First-principles data

| compound | space group | case | functional | remark | result |
|---|---|---|---|---|---|
| α-cristobalite SiO2(101) (4.9 single silanols/nm²) | - | ordered monolayer of the silanetriol C12H28O3Si (O-H* + R-Si(OH)3 → O-Si(OH)2R* + H2O, R = dodecyl), molecular coverage 4.9 nm⁻², 2 per periodic cell | rev-vdW-DF2 | this kind of calculation missed its lab check; such tilts were far too large; the silanes aren't cross-linked | tail tilt ⟨θ⟩ from the surface normal 30.5 degrees |
| 3C-SiC | F-43m | Br on C's site | DD-RSH-CAM | - | ε(3+/2+) − E_v 1.48 eV; E_c − ε(3+/2+) 0.96 eV; ε(2+/+) − E_v 1.81 eV; E_c − ε(2+/+) 0.64 eV |
| clean Mo(110) vs. a-Si3N4, σ(NH2) = 4.3 nm⁻², σ(NH) = 4.3 nm⁻² | - | initial uptake of bis(ethylbenzene)molybdenum after the inhibitor pyridine (100 Pa; a layer with a one-molecule gap in each cell wherever it stays), p_precursor = 10 Pa | transition-state theory on rev-vdW-DF2//r²SCAN+rVV10 (no better than guessing on published processes) | this method missed its lab check on sticking probabilities; first steps on ideal surfaces, not a film's selectivity; one patch of a glass that a learned potential made; the slab has a lower form; this approach missed its lab check on selectivity; uptake on Mo(110) is rough; uptake on Si3N4 is rough | log10 of the relative uptake rate on Mo(110) versus Si3N4 at 150 °C 1.3; log10 of the relative uptake rate on Mo(110) versus Si3N4 at 250 °C 1.2; log10 of the relative uptake rate on Mo(110) versus Si3N4 at 350 °C 1.1 |
| Pca2_1 HfO2:Sn with 3.12% Sn on the cation sublattice and 3.12% uncompensated O vacancies on the O sublattice | - | zero stress, single Hf31SnO62 SQS, homogeneous polarization switching via the tetragonal phase | r²SCAN+rVV10 | this method missed its lab check; real films switch at far lower fields | intrinsic coercive field from the maximum slope of the switching path, forward 15.0 MV/cm; backward-switching intrinsic E_c, from the steepest gradient of the energy–polarization path 14.7 MV/cm |
| SiO2 on Si0.75Ge0.25(001) coherently strained to Si | - | Si dangling bond (backed by two Si and one Ge, a centre of the Pb family) near the interface, 0.9 Å into the Si0.75Ge0.25 from interface 1, total charge 0, reaction: Si-H + H2O → Si-OH + H2 | HSE06 + transition-state theory with a kT/h prefactor | one path at one site in one model; an end point may not be fully relaxed; the reactants have a lower arrangement; not checked against measurements | log10 of the ZPE-corrected forward rate constant in s⁻¹ at 125 °C -3.0; log10 of the ZPE-corrected forward rate constant in s⁻¹ at 400 °C 3.7 |
| gas-phase dissociation TiCpMe3⁺ (rearranged) → TiMe3 + Cp⁺ | - | - | ωB97M-V//ωB97X-D3(BJ) | not checked against measurements | dissociation energy D_0 5.70 eV |
| anatase-phase TiO2 | - | (112) thin film, -2% in-plane biaxial strain, C2/c, ideal anatase cell setting with a ≤ b | PBEsol | the same calculation in r2SCAN+rVV10 missed its lab check; r2SCAN+rVV10 missed a lab check of how strain shifts anatase's soft mode | a-axis soft-mode frequency 225 1/cm; wavenumber of the soft transverse optical phonon polarised along b 225 1/cm; frequency of the soft mode polarized along c 338 1/cm; relative contribution of the soft mode to the lattice dielectric constant along a 0.45; soft-mode fraction of the ionic dielectric constant along b 0.45; ratio of the soft-mode dielectric strength to the ionic permittivity along c 0.96 |
| rutile SnO2 | P42/mnm | Ga on Sn's site next to interstitial H, charge 0 | r²SCAN | - | Bader charge of one Sn atom 3.3 Å from the defect center 2.57 e; mean Bader charge per atom for 2 O atoms lying 3.4 Å from the defect center -1.30 e; Bader charge of one Sn atom 3.9 Å from the defect center 2.58 e; Bader charge of one O atom 3.9 Å from the defect center -1.29 e |